Calculations on hydrogen interstitial defect in amorphous In-Ga-Zn oxide of metal composition In:Ga:Zn = 4:2:3 (Δμ = 0 relative to ½H2, EF = CBM, sample 2 with 168 atoms) with HSE06 (relaxed in HSE06) (remark: a learned potential made the glass; not checked against measurements) yield a ΔEf of the most stable configuration among the sites, q = +1 of -1.36 eV, a minimum E_form over sites (q = -1, non-hydride structures omitted at q = -1) of 0.46 eV and a formation energy of a hydroxyl with two nearby trapped electrons at the most stable site in charge state -1 of 0.29 eV. Calculations on the nitrogen-on-oxygen substitutional defect in InGaZnO4 (amorphous, low density, 5.53 g/cm³) (at an O position whose bonds measured 1.84 and 1.87 Å to Zn and 2.11 Å to In before the defect was introduced) with hybrid DFT (HSE06) (remark: a learned potential made the glass; not checked against measurements, and a related check on crystals missed; a single hole may be bound too weakly; one site in one model; may include the glass's own relaxation) yield an effective Hubbard correlation energy U of the defect of -0.03 eV. With LAK on r²SCAN geometries, we obtain for crystalline Si3Ge (P-4m2) with 1.9×10²⁰ cm⁻³ of Al impurities at 1.56% Ge-site occupancy (ordered alloy supercell, periodic charge-neutral doping, pristine r2SCAN lattice constants, SOC not included) (remark: not checked against measurements) a Fermi level penetration into the valence band (rigid bands of the pure host, same hole density) of 0.120 eV and a N(EF) of the undoped host with rigid bands at the same hole concentration of 2.6e+21 per eV per cm³. With r²SCAN-D4//PBE0-D3(BJ), we obtain for the gas-phase reaction RuF3 → RuF2 + F (remark: not checked against measurements; spin-orbit coupling is treated only roughly) a BDE_298 of 343.7 kJ/mol. With rev-vdW-DF2, we obtain for the band of the skeletal bend at Hf bonded to three N and O (mixed with the skeletal bend at N bonded to two C and Hf; torsion of CH3 bonded to N; one mode per cell) at the reacting site after the step O-H* + Hf(NEtMe)4 → O-Hf(NEtMe)3* + HNEtMe on a-SiO2 with 4.1 surface OH sites per nm² (supercell cross-section 1.5 nm²) (remark: not checked against measurements; one small patch, and a learned potential made the glass; the product may have lower forms; less sure, as it couples to atoms that were held) a surface-normal component of the infrared intensity per cell of 11 km/mol. Calculations on SiH2N(C(CH3)(NCH(CH3)2))(CH(CH3)2)* dissociation to H* + SiHN(C(CH3)(NCH(CH3)2))(CH(CH3)2)* over the nickel-terminated (100) facet of δ-Ni2Si (lattice constants b < a < c) with RPBE//rev-vdW-DF2 (remark: not checked against measurements) yield a reaction energy for separately adsorbed reactants and products of 0.01 eV. Calculations on the gas-phase ligand exchange Ir(Me-amd)(CO)2 + BH3 → IrH(CO)2 + BH2N(C(CH3)(NCH3))(CH3) (Me-amd: N,N'-dimethylacetamidinate) with ωB97X-D3(BJ) yield a distance between the newly bonded Ir and H atoms in the first product of 1.54 Å, a Mayer bond order between the newly bonded Ir and H atoms in the first product of 0.97, a Hirshfeld atomic charge of iridium in product 1 of -0.01 e, a newly formed B–N bond distance in product 2 of 1.60 Å, a Mayer bond order between the newly bonded B and N atoms in the second product of 1.62 and a Hirshfeld atomic charge of B in the second reaction product of 0.03 e. Calculations on Si on Ge's site next to interstitial H in rutile GeO2 [P42/mnm] (charge +1) with DFT (r2SCAN) (remark: such values missed their lab check) yield an initial-state Ge 2p BE shift vs. pristine bulk (one atom, 3.0 Å from defect center) of 0.35 eV, an O 1s binding-energy shift from the defect-free crystal in the initial-state approximation (average of 2 atoms 3.1 Å from the defect center) of 0.38 eV, an initial-state Ge 2p BE shift vs. pristine bulk (one atom, 3.6 Å from defect center) of 0.35 eV, an initial-state O 1s BE shift vs. pristine bulk (one atom, 3.6 Å from defect center) of 0.55 eV and an O 1s binding-energy shift from the defect-free crystal in the initial-state approximation (average of 2 atoms 3.7 Å from the defect center) of 0.42 eV. With hybrid DFT (HSE06), we obtain for a missing F atom (VF) in cubic calcium difluoride (most favourable atomic arrangement for each defect charge) (remark: the supercell may bias an open shell's anisotropy; not checked against measurements) an isotropic elastic dipole in charge state 0 (positive for lattice expansion) of 0.6 eV. Calculations on Sn:ZrO2, monoclinic P21/c, with Sn on 6.25% of cation sites and uncompensated V_O on 3.12% of O sites (fully relaxed, single Zr30Sn2O62 SQS) with r²SCAN+rVV10 yield an effective coordination of Sn atoms of 5.0, a mean interatomic distance from Sn to its bonded neighbors of 2.262 Å, an effective coordination of Zr atoms of 6.6, a mean interatomic distance from Zr to its bonded neighbors of 2.137 Å, an effective coordination of O atoms of 3.4 and a mean interatomic distance from O to its bonded neighbors of 2.141 Å. Calculations on the reaction NHNH* → 2 NH* on Mo(110) with harmonic transition-state theory on RPBE//rev-vdW-DF2 yield a log10(kf/s⁻¹) at 200 °C of 11.4, a log10(kf/s⁻¹) at 300 °C of 11.8, a log10(kf/s⁻¹) at 400 °C of 12.1, a log10(k_rev/s⁻¹) at 300 °C, per site at unit coverages of -10.2 and a reactive sticking coefficient at 300 °C (log10) of 0.0. Calculations on a free-standing 1.24 nm thick (111) film of NiSi2 (nickel disilicide) [Fm-3m, #225] (12-atomic-layer slab, both surfaces Si-terminated, unrelaxed spacing of 0.78 Å to the subsurface Ni layer, ordered F adlayer (8 atoms/nm²) on the top surface, T = 300 K, transport along [10-1]) with DFT (r2SCAN) (remark: not checked against measurements) yield a width-normalised Sharvin conductance GSh/W of 6.90 G₀/nm, a conductance per unit cross-section in the ballistic limit of 0.430 ×10¹⁵ S/m², a ratio of ballistic conductance per cross-sectional area to that of the bulk of 0.780, a fraction of bulk conductivity at the same constant scattering time of 0.740 and a ballistic conductance normalized to the clean-film value in the same crystallographic direction of 0.897. With DFT (r2SCAN), we obtain for an In atom (bonded to 6 O at 1.99 to 2.54 Å) in amorphous In-Ga-Zn oxide (In:Ga:Zn = 3:1:2) (defect-free, quenched sample 7) (remark: such values missed their lab check, which had only other elements; a learned potential made the glass) a ¹¹⁵In C_Q of -430 MHz and an EFG asymmetry parameter η of 0.58. With transition-state theory with Eckart tunneling on PW6B95-D3(BJ)//ωB97X-D3(BJ), we obtain for the gas-phase reaction MoO2Br2 + SiH3OH → MoO2(OSiH3)Br + HBr (second reactant: a molecular model of a lone silanol, in its smallest model; surface modeled: silica) (remark: not checked against measurements) a log10 of the bimolecular rate constant in cm³/(molecule·s) at 100 °C (high-pressure limit) of -20.5, a log10 of the bimolecular rate constant in cm³/(molecule·s) at 200 °C (high-pressure limit) of -19.3, a log10 of the bimolecular rate constant in cm³/(molecule·s) at 300 °C (high-pressure limit) of -18.5 and a log10 of the bimolecular rate constant in cm³/(molecule·s) at 400 °C (high-pressure limit) of -17.9. With DFT (r2SCAN), we obtain for interstitial Sc (Sc_i) in Al3Sc (scandium trialuminide) [Pm-3m, #221] (remark: not checked against measurements; its lowest form is Sc on Al's site plus Al interstitial) a migration volume of 0.3 Å3, a ν0 (Vineyard) of 16 THz and an imaginary mode frequency at the transition state (absolute value) of 2.1 THz. With PBE0-D3(BJ), we obtain for gaseous Co(CF3)(CO)4 a min. d(Co-C) (central atom–ligand) of 1.796 Å, a max. Co-C bond length (central atom to ligand) of 1.972 Å, a q_IAO of the central Co of 0.66 e and a QTAIM charge on the central Co of 0.65 e. With DFT (r2SCAN), we obtain for the H-Y pair (H_i–Y_Zr) in HfZrO4 (hafnium zirconate) [Pc, #7] (polar orthorhombic polymorph, Hf/Zr ordered in alternate (001) layers, net charge 0, local symmetry C1) a length of the defect's H-O bond of 0.973 Å, a d(H···O) from the defect H to the closest acceptor it faces of 2.062 Å and a net spin magnetic moment of 0 μ_B. With ωB97M-V//ωB97X-D3(BJ), we obtain for gaseous Ru(CO)2(PH3) (name: dicarbonyl(phosphine)ruthenium) a cation energy change on optimisation from the neutral molecule's geometry of -0.26 eV and a ΔE for anion relaxation from the neutral equilibrium structure of -0.23 eV. With PBE0-D3(BJ)//ωB97X-D3(BJ), we obtain for gaseous MgBr(NH2) (name: amidobromomagnesium) (remark: not checked against measurements) a vertical IP of 9.01 eV, an adiabatic ionization energy of 8.79 eV, a VEA of 0.29 eV, an adiabatic EA of 0.77 eV and a vertical photodetachment energy of the anion of 1.48 eV. Calculations on the reaction N2* → 2 N* on Si/Ti-terminated C54-TiSi2(131) (axes a < b < c) with RPBE//rev-vdW-DF2 (remark: not checked against measurements) yield a reaction energy for separately adsorbed reactants and products of -2.24 eV. Calculations on the gas-phase reaction Al(dmap)Cl2 → Al(CH3N(CH2)CH3)Cl2 + CH3CHO (dmap: 1-dimethylamino-2-propoxide) with transition-state theory on CCSD(T)//PBE0-D3(BJ) with Lindemann falloff (remark: the same calculation in ωB97M-V missed its lab check on main-group rates; the saddle lies below the separated products) yield a common logarithm of the gas-phase rate coefficient in s⁻¹ at 300 °C, N2 pressure 100 Pa of -10.6. With r²SCAN+rVV10//rev-vdW-DF2, we obtain for AlH3(N(CH3)3) adsorbed on Al-terminated RuAl(100) precovered with 2.5 acac per nm² (1.61 nm² cell, acac: acetylacetonate) (remark: the same calculation in rev-vdW-DF2 missed its lab check on clean surfaces; the clean surface's cell may differ in width) a weakening of adsorption relative to the clean surface (positive if weaker) of 0.18 eV. Calculations on Sb on S's site in 2H-WS2 [P63/mmc] with hybrid DFT (HSE06) yield a d_min(Sb–W), q = -1 of 2.70 Å and an off-center distance of the Sb dopant, charge state -1 of 0.35 Å. Calculations on a 5-layer stack of BN in Ab Bc Cb Ac Ca stacking (sites lettered from the bottom, anions in capitals) with DFT (LDA) (remark: not checked against measurements) yield a valence band edge Ev relative to the vacuum above the top surface of -6.134 eV and a conduction band edge Ec relative to the vacuum level on the upper side of -2.165 eV.